Compound, Symmetry, System, Method, Computed direct band gap [eV]
C46H26Br6N8O12, P-1, at 3 GPa, r²SCAN+D3(BJ), 1.420